DFT results

compound  space group  functional  result  experiment
SnPt2Si  Pmn21  r2SCAN meta-GGA  mean atomic volume 17 Å3/atom  -
TlLaCd2S4  R-3m  r2SCAN+rVV10  formation energy -1.2 eV atom⁻¹  -
GaNaO2  R-3m  r2SCAN meta-GGA  elastic shear modulus 84 GPa; tensile modulus 210 GPa  -
MnCs2Br4  Pnma  r2SCAN+U+rVV10  density 3.99 g cm⁻³; decomposition energy ΔEd (compound minus competing phases) 23 meV per atom  density = 3.81 g/cm³ (orthorhombic, flotation)
AlCuCs2F6  R-3m  r2SCAN meta-GGA  formation energy -3.0 eV atom⁻¹  -
Ti2SiO6  C222  HSE06 hybrid DFT  magnetic moment 0.0 μB/atom  -
MoBe2ZnN4  Pmn21  r2SCAN+rVV10  magnetic moment 0.0 μB/atom  -
UBiNa5O8  Pmmm  r2SCAN meta-GGA  formation energy -2.1 eV atom⁻¹  -